formula & symmetry & measured & functional & result \\
\hline
Fe$_8$Pt & I4/mmm, no. 139 & - & r2SCAN & density 9.67 g cm⁻³; energy above the convex hull of competing phases 11 meV atom⁻¹; atomisation energy per atom 4.89 eV per atom; electronic density of states at the Fermi level N(E$_F$) 0.45 per eV per atom \\
Cs$_2$SiP$_2$ & Ibam, no. 72 & - & r2SCAN & density 3.53 g cm⁻³; energy above the convex hull of competing phases -119 meV atom⁻¹; atomisation energy per atom 3.18 eV per atom \\
Co$_3$In$_2$Ge$_2$ & Immm, no. 71 & - & r2SCAN & density 8.68 g cm⁻³; energy above the convex hull of competing phases 165 meV atom⁻¹; atomisation energy per atom 3.72 eV per atom; electronic density of states at the Fermi level N(E$_F$) 0.43 per eV per atom \\
6H-A phase of Ba$_3$NiSb$_2$O$_9$ & - & Ba3NiSb2O9 (hexagonal elpasolite, P63mc): density 6.64 g/cm³ & r2SCAN & density 6.68 g cm⁻³; energy above the convex hull of competing phases -27 meV atom⁻¹; atomisation energy per atom 5.02 eV per atom \\
monoclinic PbPr2Si2Se8 & Cc, no. 9 & PbPr2Si2Se8 (trigonal, R-3c): density 5.603 g/cm³ (X-ray density) & r2SCAN & density 5.42 g cm⁻³; energy above the convex hull of competing phases -17 meV atom⁻¹ \\
NiNb3S6 & P6322 & density 5.15 g/cm³ (X-ray) & r2SCAN+rVV10 & density 5.13 g cm⁻³; energy above the convex hull of competing phases -9 meV atom⁻¹; atomisation energy per atom 5.58 eV per atom; electronic density of states at the Fermi level N(E$_F$) 0.30 per eV per atom \\
HfVTc & Imma & - & r2SCAN & density 11.06 g cm⁻³; energy above the convex hull of competing phases -24 meV atom⁻¹; atomisation energy per atom 6.17 eV per atom; electronic density of states at the Fermi level N(E$_F$) 0.53 per eV per atom \\
TiWP$_2$ & Imm2, no. 44 & - & r2SCAN & density 8.29 g cm⁻³; energy above the convex hull of competing phases -9 meV atom⁻¹; atomisation energy per atom 5.74 eV per atom; electronic density of states at the Fermi level N(E$_F$) 0.08 per eV per atom \\
Nb$_2$Mn$_3$Ni & P6$_3$/mmc, no. 194 & - & r2SCAN & density 7.96 g cm⁻³; energy above the convex hull of competing phases 22 meV atom⁻¹; atomisation energy per atom 4.63 eV per atom; electronic density of states at the Fermi level N(E$_F$) 0.95 per eV per atom \\
FeSbO$_4$ & I4$_1$md, no. 109 & FeSbO4 (rutile, P42/mnm): density 6 g/cm³ (powder) & r2SCAN+U & density 6.03 g cm⁻³; energy above the convex hull of competing phases -80 meV atom⁻¹ \\
Hf$_3$MnN & Cmcm, no. 63 & - & r2SCAN & density 12.25 g cm⁻³; energy above the convex hull of competing phases 35 meV atom⁻¹; atomisation energy per atom 6.32 eV per atom; electronic density of states at the Fermi level N(E$_F$) 0.66 per eV per atom \\
Mn6FeGaN2 & Fm-3m & - & r2SCAN & density 6.63 g cm⁻³; energy above the convex hull of competing phases 38 meV atom⁻¹; atomisation energy per atom 3.97 eV per atom; electronic density of states at the Fermi level N(E$_F$) 0.42 per eV per atom \\
LiCa$_2$C$_3$H & P4/mbm, no. 127 & - & r2SCAN+rVV10 & density 2.40 g cm⁻³; energy above the convex hull of competing phases -45 meV atom⁻¹; atomisation energy per atom 4.90 eV per atom \\
YCo2Ga3 & P6/mmm & - & r2SCAN & density 7.44 g cm⁻³; energy above the convex hull of competing phases 51 meV atom⁻¹; atomisation energy per atom 4.09 eV per atom; electronic density of states at the Fermi level N(E$_F$) 0.44 per eV per atom \\
ScRuSi & P-62m & - & r2SCAN & density 6.28 g cm⁻³; energy above the convex hull of competing phases -89 meV atom⁻¹; atomisation energy per atom 5.97 eV per atom; electronic density of states at the Fermi level N(E$_F$) 0.21 per eV per atom \\
CaPdZn & Pnma, no. 62 & - & r2SCAN & density 5.88 g cm⁻³; energy above the convex hull of competing phases -16 meV atom⁻¹; atomisation energy per atom 3.20 eV per atom; electronic density of states at the Fermi level N(E$_F$) 0.35 per eV per atom \\